Calculated properties

Q: What does DFT-PBEsol give for HfCuGa (Pnma)?
A: The reflectivity R(λ = 589 nm) is 43.51 %, the refractive index at a wavelength of 589 nm is 2.942, the absorption index k at 589 nm is 2.300, the refractive index at a wavelength of 193 nm is 1.670 and the absorption index k at 193 nm is 2.581.

Task: estimate the DFT-PBEsol result for Ag2Cl6KRb (P-1) (under an applied pressure of 4 GPa).
Answer: reflectivity R(λ = 589 nm) 11.21 %, refractive index at a wavelength of 589 nm 1.101, absorption index k at 589 nm 0.739, refractive index at a wavelength of 193 nm 2.146 and absorption index k at 193 nm 0.607

Q: What does SCAN give for Pb2HgSnS4 (Pmm2)?
A: The reflectivity R(λ = 589 nm) is 44.77 %, the absorption index k at 589 nm is 1.764, the refractive index at a wavelength of 193 nm is 1.118 and the absorption index k at 193 nm is 1.657.

Task: estimate the N12-SX result for MgSe2Sn (P4/nmm).
Answer: reflectivity R(λ = 589 nm) 47.64 %, refractive index at a wavelength of 589 nm 4.410, refractive index at a wavelength of 193 nm 1.593 and absorption index k at 193 nm 1.799

Q: What does DFT-PBEsol give for Ga3InPSb3 (Amm2) ((100) in-plane biaxial strain of +1.5%)?
A: The reflectivity R(λ = 589 nm) is 42.97 %, the refractive index at a wavelength of 589 nm is 4.132, the refractive index at a wavelength of 193 nm is 0.747 and the absorption index k at 193 nm is 2.216.

Q: What does LAK give for 1T-PdSe2 (P-3m1) (uniaxially strained by +2% along [1-100]) (remark: doubtful: it relaxed to a cell whose proportions differ from the given one's by over 8%)?
A: The reflectivity R(λ = 589 nm) is 55.58 %, the refractive index at a wavelength of 589 nm is 3.732, the absorption index k at 589 nm is 3.349, the refractive index at a wavelength of 193 nm is 1.392 and the absorption index k at 193 nm is 0.761.

Task: estimate the DFT (r2SCAN) result for HgIr7 (Fm-3m) ((111) in-plane biaxial strain of -0.5%).
Answer: reflectivity R(λ = 589 nm) 75.66 %, refractive index at a wavelength of 589 nm 2.411, absorption index k at 589 nm 5.290, refractive index at a wavelength of 193 nm 1.185 and absorption index k at 193 nm 1.826

Q: What does DFT (r2SCAN) give for In4NPAs2 (P-4m2)?
A: The reflectivity R(λ = 589 nm) is 28.51 %, the refractive index at a wavelength of 589 nm is 3.098, the absorption index k at 589 nm is 0.734, the refractive index at a wavelength of 193 nm is 1.616 and the absorption index k at 193 nm is 2.355.

Q: What does DFT-PBEsol give for AgCu2O4 (Imma) (-1.5% (010) biaxial strain, out-of-plane dimension fixed)?
A: The reflectivity R(λ = 589 nm) is 40.47 %, the refractive index at a wavelength of 589 nm is 2.684, the absorption index k at 589 nm is 2.112, the refractive index at a wavelength of 193 nm is 1.576 and the absorption index k at 193 nm is 1.377.

Task: estimate the DFT (r2SCAN) result for CHfSiSn (Pmm2).
Answer: reflectivity R(λ = 589 nm) 43.05 %, refractive index at a wavelength of 589 nm 2.422, absorption index k at 589 nm 2.303, refractive index at a wavelength of 193 nm 1.710 and absorption index k at 193 nm 1.990

Task: estimate the rev-vdW-DF2 result for O8RhSSe (Cm) (under an applied pressure of 8 GPa).
Answer: reflectivity R(λ = 589 nm) 17.24 %, refractive index at a wavelength of 589 nm 2.389, absorption index k at 589 nm 0.248, refractive index at a wavelength of 193 nm 1.699 and absorption index k at 193 nm 0.984

Task: estimate the rev-vdW-DF2 result for AgAuS2 (C2/m) (+0.75% biaxial strain in the (010) plane).
Answer: reflectivity R(λ = 589 nm) 45.89 %, refractive index at a wavelength of 589 nm 2.682, absorption index k at 589 nm 2.504, refractive index at a wavelength of 193 nm 1.504 and absorption index k at 193 nm 1.892

Q: What does HSE06+BSE give for Ruddlesden-Popper Ba2O4Sn (I4/mmm) (+2% strain along [110], no Poisson relaxation)?
A: The reflectivity R(λ = 589 nm) is 13.18 % and the refractive index at a wavelength of 589 nm is 2.140.

Task: estimate the DFT-PBEsol result for CuLaO3 (R-3c) (-3% strain along [0001], no Poisson relaxation).
Answer: reflectivity R(λ = 589 nm) 41.79 %, refractive index at a wavelength of 589 nm 1.460, absorption index k at 589 nm 1.995, refractive index at a wavelength of 193 nm 2.014 and absorption index k at 193 nm 0.871

Task: estimate the DFT-PBEsol result for Cd2Hg2S3Te (Cm) (lattice parameters set to Hg2Zn2S3Te values) (remark: doubtful: the cells may differ in a second way, such as a distortion that only some of them made, so their differences needn't come from the stated change).
Answer: reflectivity R(λ = 589 nm) 28.70 %, refractive index at a wavelength of 589 nm 3.194, absorption index k at 589 nm 0.575, refractive index at a wavelength of 193 nm 1.986 and absorption index k at 193 nm 1.976

Q: What does rev-vdW-DF2 give for AsSe4Ti (P2/m)?
A: The reflectivity R(λ = 589 nm) is 38.32 %, the refractive index at a wavelength of 589 nm is 2.888, the absorption index k at 589 nm is 1.901, the refractive index at a wavelength of 193 nm is 0.532 and the absorption index k at 193 nm is 1.557.

Task: estimate the mBJ result for As2Ta (C2/m).
Answer: reflectivity R(λ = 589 nm) 47.98 %, refractive index at a wavelength of 589 nm 4.793, absorption index k at 589 nm 1.815, refractive index at a wavelength of 193 nm 1.734 and absorption index k at 193 nm 2.782

Task: estimate the TPSS result for IrPt12Rh2 (I4/m).
Answer: reflectivity R(λ = 589 nm) 78.38 %, refractive index at a wavelength of 589 nm 2.046, absorption index k at 589 nm 5.346, refractive index at a wavelength of 193 nm 1.234 and absorption index k at 193 nm 1.279

Task: estimate the DFT (r2SCAN) result for PdIn (Pm-3m).
Answer: reflectivity R(λ = 589 nm) 44.34 %, refractive index at a wavelength of 589 nm 1.724, absorption index k at 589 nm 2.229, refractive index at a wavelength of 193 nm 1.691 and absorption index k at 193 nm 2.206

Task: estimate the DFT-PBEsol result for CrCo2PdN (P4/mmm).
Answer: reflectivity R(λ = 589 nm) 61.20 %, refractive index at a wavelength of 589 nm 3.017, absorption index k at 589 nm 3.868, refractive index at a wavelength of 193 nm 1.391 and absorption index k at 193 nm 2.135

Task: estimate the optB88-vdW result for D022 Al3V (I4/mmm) (+1.2% shear, axes [100] and [001]).
Answer: reflectivity R(λ = 589 nm) 55.14 %, refractive index at a wavelength of 589 nm 5.253, absorption index k at 589 nm 2.782, refractive index at a wavelength of 193 nm 0.836 and absorption index k at 193 nm 3.114

Q: What does DFT (r2SCAN) give for HgPb3Te4 (P4/mmm) (under an applied pressure of 2 GPa)?
A: The reflectivity R(λ = 589 nm) is 59.84 %, the refractive index at a wavelength of 193 nm is 1.365 and the absorption index k at 193 nm is 1.333.

Q: What does r2SCAN+rVV10 give for CoGeOS (P4/nmm)?
A: The reflectivity R(λ = 589 nm) is 40.66 %, the refractive index at a wavelength of 589 nm is 2.408, the absorption index k at 589 nm is 2.149, the refractive index at a wavelength of 193 nm is 1.858 and the absorption index k at 193 nm is 0.914.

Q: What does mBEEF give for AuAg2Te2 (C2/m) (-1.2% biaxial strain in the (010) plane)?
A: The reflectivity R(λ = 589 nm) is 56.85 %, the refractive index at a wavelength of 589 nm is 2.840, the absorption index k at 589 nm is 3.403, the refractive index at a wavelength of 193 nm is 1.234 and the absorption index k at 193 nm is 1.805.